Computed values

We ran HSE06 on r²SCAN geometries on GaAlAs2 (P-4m2) with a substitutional Be concentration of 6.8×10²⁰/cm³ (6.25% of Ga lattice sites) (non-SOC calculation, ordered alloy host at its undoped r2SCAN lattice constants, periodic neutral impurity array) (remark: this method missed its lab check) and found that its calculated change in the band gap (undoped host with as many holes in jellium) is -0.014 eV, its rise of the absorption edge (undoped host with as many holes in jellium) is 0.247 eV, its optical effective mass (undoped host with as many holes in jellium) is 0.468 m_e and its unscreened plasma energy (undoped host with as many holes in jellium) is 1.42 eV. We ran TASK on r²SCAN geometries on GaP (F-43m) with C on 6.25% of the P sites (1.5×10²¹ cm⁻³) (periodic array of neutral dopants, at the undoped r2SCAN lattice, no spin-orbit coupling) (remark: the same calculation in HSE06 missed its lab check) and found that its calculated change in the band gap (undoped host with as many holes in jellium) is 0.047 eV, its optical effective mass (undoped host with as many holes in jellium) is 0.465 m_e and its unscreened plasma energy (undoped host with as many holes in jellium) is 2.14 eV. When GaAlAs2 (P-4m2) with a substitutional S concentration of 3.4×10²⁰/cm³ (1.56% of As lattice sites) (non-SOC calculation, ordered alloy host at its undoped r2SCAN lattice constants, periodic neutral impurity array) is calculated with LAK on r²SCAN geometries (remark: the same calculation in HSE06 missed its lab check), the calculated change in the band gap (undoped host with as many electrons in jellium) is -0.002 eV. We ran LAK on r²SCAN geometries on GaSb (F-43m) with 6.25% of the Ga atoms replaced by Mg (1.1×10²¹ cm⁻³) (ordered neutral dopants, r2SCAN+rVV10 lattice parameters of the pristine host, spin-orbit coupling neglected) (remark: the same calculation in HSE06 missed its lab check) and found that its calculated change in the band gap (undoped host with as many holes in jellium) is -0.010 eV, its rise of the absorption edge (undoped host with as many holes in jellium) is 0.694 eV, its optical effective mass (undoped host with as many holes in jellium) is 0.356 m_e and its unscreened plasma energy (undoped host with as many holes in jellium) is 2.06 eV. When Be-substituted cubic BN (F-43m) ([Be] = 1.3×10²¹ cm⁻³, 1.56% of B sites) (periodic neutral impurities, r2SCAN lattice of the undoped host, spin-orbit coupling neglected) is calculated with LAK on r²SCAN geometries (remark: the same calculation in HSE06 missed its lab check), the calculated change in the band gap (undoped host with as many holes in jellium) is 0.027 eV, the optical effective mass (undoped host with as many holes in jellium) is 0.696 m_e and the unscreened plasma energy (undoped host with as many holes in jellium) is 1.62 eV. When H-substituted cubic SrTiO3 (Pm-3m) ([H] = 2.1×10²¹ cm⁻³, 4.17% of O sites) (periodic neutral impurities, r2SCAN lattice of the undoped host, spin-orbit coupling neglected) is calculated with LAK on r²SCAN geometries (remark: the same calculation in HSE06 missed its lab check), the calculated change in the band gap (undoped host with as many electrons in jellium) is 0.181 eV, the optical effective mass (undoped host with as many electrons in jellium) is 0.824 m_e and the unscreened plasma energy (undoped host with as many electrons in jellium) is 1.87 eV. When 2H-MoTe2 (P63/mmc) with Nb on 4.17% of the Mo sites (5.4×10²⁰ cm⁻³) (bulk layered crystal, periodic array of neutral dopants, at the undoped r2SCAN+rVV10 lattice, no spin-orbit coupling) is calculated with r²SCAN on r²SCAN+rVV10 geometries (remark: the same calculation in HSE06 missed its lab check), the calculated change in the band gap (undoped host with as many holes in jellium) is 0.005 eV. We ran r²SCAN on Si-doped GaSb (F-43m, 5.5×10²⁰ cm⁻³, 3.12% of Sb sites substituted) (ordered neutral dopants, r2SCAN+rVV10 lattice parameters of the pristine host, spin-orbit coupling neglected) (remark: the same calculation in HSE06 missed its lab check) and found that its calculated change in the band gap (undoped host with as many holes in jellium) is 0.001 eV, its rise of the absorption edge (undoped host with as many holes in jellium) is 0.487 eV, its optical effective mass (undoped host with as many holes in jellium) is 0.321 m_e and its unscreened plasma energy (undoped host with as many holes in jellium) is 1.54 eV.